Calculated properties

## uncovered (110) face of tantalum, surface Ta atom (bonded to 10 Ta, and to 2 Cl and Si of the adsorbate; 0.2 Å above the adsorbate-free surface's top heavy atom; one of 3 alike) beside reacted Si2Cl6 (split into ClSi (on Ta), 5 × Cl (on Ta) and Si (on Ta)), at a coverage of 0.81/nm²
r2SCAN on r2SCAN+rVV10 geometries results
remark: other products may be lower
ground-state Bader charge of Ta: 0.48 e
final-state Bader charge of Ta, including the core-hole charge: -0.23 e